Calculated properties

SG4 run on Cu₅Ge(100) (C2/m, monoclinic), thickness t = 11.4 Å (remark: doubtful: it includes the strain energy of another functional's geometry) finished: specific surface energy = 1.68 J m⁻²